First-principles data

According to PBEsol, CsRbCl2 [P-3m1, No. 164] (under biaxial strain of +1% in the (0001) plane) (remark: without LO-TO splitting) has a highest phonon wavenumber at q = 0 (without LO–TO splitting) of 141 cm^-1.
At the PBEsol level, SrAuSi3 [I4mm, No. 107] (under biaxial strain of +0.75% in the (001) plane) (remark: without LO-TO splitting) shows a highest phonon wavenumber at q = 0 (without LO–TO splitting) of 354 cm^-1.
At the RPBE level, Sc2O2S [I4/mmm] (remark: without LO-TO splitting) shows a highest phonon wavenumber at q = 0 (without LO–TO splitting) of 589 cm^-1.
According to PBE, BiAl3O6 [R3, No. 146] (remark: without LO-TO splitting) has a highest phonon wavenumber at q = 0 (without LO–TO splitting) of 712 cm^-1.
At the PET-MAD-S 1.6 (machine-learned potential) level, Ag5CuSb2 [Pm, No. 6] (remark: without LO-TO splitting) shows a highest phonon wavenumber at q = 0 (without LO–TO splitting) of 147 cm^-1.
At the PET-OMAD-S (machine-learned potential) level, TiSi3C4 [Cm, No. 8] (remark: without LO-TO splitting) shows a highest phonon wavenumber at q = 0 (without LO–TO splitting) of 1187 cm^-1.
According to MACE-MPA-0 (machine-learned potential), Li2TaBiN4 [C2/m, No. 12] (remark: without LO-TO splitting) has a highest phonon wavenumber at q = 0 (without LO–TO splitting) of 594 cm^-1.
According to r2SCAN, Th2N2Se [I4/mmm, No. 139] (remark: without LO-TO splitting) has a highest phonon wavenumber at q = 0 (without LO–TO splitting) of 568 cm^-1.
At the PET-OMat-S (machine-learned potential) level, La2NiSi6 [Amm2, No. 38] (remark: without LO-TO splitting) shows a highest phonon wavenumber at q = 0 (without LO–TO splitting) of 443 cm^-1.
At the PET-OMAD-S (machine-learned potential) level, Lu4IrAuAg2 [R-3m, No. 166] (remark: without LO-TO splitting) shows a highest phonon wavenumber at q = 0 (without LO–TO splitting) of 123 cm^-1.
According to LDA, CdHgSSe [P3m1, No. 156] (remark: without LO-TO splitting) has a highest phonon wavenumber at q = 0 (without LO–TO splitting) of 279 cm^-1.
At the PBE level, tin monophosphide [I4mm, No. 107] (under biaxial strain of -3% in the (001) plane) (remark: without LO-TO splitting) shows a highest phonon wavenumber at q = 0 (without LO–TO splitting) of 248 cm^-1.